Computed values

- the reaction CHNH* → CNH* + H* on Si-terminated ZrSi2(021) (axes c < a < b): RPBE//rev-vdW-DF2 (remark: not checked against measurements) reaction energy (each species adsorbed separately) 0.52 eV
- detachment of NO from surface-bound Co(NO), with both NO and Co staying adsorbed, on Co(0001): harmonic transition-state theory on rev-vdW-DF2 (remark: this method missed its lab check on barriers) log10 of the backward rate constant in s⁻¹ (300 °C, per site at unit coverages) 10.2
- parallel-stacked bilayer MoSe$_2$ along the AbA BcB → AbA CaC sliding path, at -2% biaxial strain, sites lettered from the bottom, anions in capitals: LDA (remark: the same calculation in r2SCAN+rVV10 missed its lab check) width of a shear domain wall (Frenkel-Kontorova model) 3.84 nm
- bare Au(111), ordered monolayer of the carboxylic acid C19H38O2 (R-COOH → RCOO* + ½ H2, R = octadecyl): rev-vdW-DF2 (remark: not checked against measurements; without the herringbone reconstruction; a small difference, which magnifies errors) reaction energy per added molecule (on going from 3.92 to 4.58 per nm², negative if favourable) -1.3 eV, reaction energy per added molecule (on going from 4.58 to 5.49 per nm², negative if favourable) -1.5 eV
- N_O in low-density a-InGaZnO$_4$ (5.53 g/cm³), at an O site originally bonded to Ga at 1.81 Å, Ga at 1.90 Å, In at 2.14 Å: HSE06 (remark: a learned potential made the glass; not checked against measurements, and a related check on crystals missed; a single hole may be bound too weakly; one site in one model) transition level below conduction band (+1/0) 1.34 eV, transition level below conduction band (0/-1) 0.57 eV, transition level above valence band (+1/0) 1.19 eV, transition level above valence band (0/-1) 1.96 eV
- amorphous carbon-doped silicon oxide (SiCOH) with a methyl/Si molar ratio of two thirds (represented by Si$_{27}$C$_{18}$O$_{45}$H$_{54}$), reaction Si-O + NH3 → Si-NH2 + H-O of one molecule with one Si-O bond, at one 1.63 Å bond picked as typical, with the attacked Si bonded to 3 O and 1 C, and the leaving O to 2 Si at an angle of 148° to the bond: transition-state theory on r2SCAN+rVV10 (remark: not checked against measurements; the glass is a bond-switching model; rough, as the saddle's unstable mode wasn't resolved; no tunnelling or back reaction) log10 of the prefactor in s⁻¹ (including the zero-point term, 25 °C) 11.8, log10 of the rate constant in s⁻¹ (once the molecule is beside the bond, 400 °C) -2.8, log10 of the rate per bond in s⁻¹ (in equilibrium with the gas at 1 bar, 400 °C) -8.1, log10 of the prefactor in s⁻¹ (including the zero-point term, 400 °C) 11.5, log10 of the rate constant in s⁻¹ (once the molecule is beside the bond, 900 °C) 3.1, log10 of the rate per bond in s⁻¹ (in equilibrium with the gas at 1 bar, 900 °C) -2.4
- Ti-alloyed polar Pca2₁ ZrO$_2$ with Ti on 12.5% of cation sites, (111) film at +2% biaxial strain, one quasi-random Zr28Ti4O64 cell: LDA (remark: not checked against measurements) lattice constant a 5.254 Å, lattice constant b 4.999 Å, lattice constant c 5.030 Å
- Ca-substituted wurtzite Al$_{0.67}$Sc$_{0.33}$N, 6.25% on cation sites, with 2.08% of N sites vacant to compensate, stress-free, one quasi-random Al29Sc16Ca3N47 cell: r2SCAN+rVV10 (remark: this method missed its lab check) electromechanical coupling kt² 19.8 %